Computed values

Crystal & System & Method & Remark & Adsorption energy for molecular (undissociated) adsorption, negative if favorable [eV] \\
\hline
clean TiN(100) surface & MoF6 adsorbed on a full inhibitor layer of acetylacetone (enol) (bound by Hacac → C5H7O2* + ½ H2; 3.4 per nm²), A = 1.78 nm² per cell & r²SCAN+rVV10 & not checked against measurements; its electronic state is in doubt; the adsorbed precursor is ionized, so this holds only at about one per cell & -2.21 \\